NaCd2AuS4 [Cmmm] by r2SCANh → volume 20.9 Å³ per atom
Zr2InSiN5 [P2_1/c] by r²SCAN → volume 12.3 Å³ per atom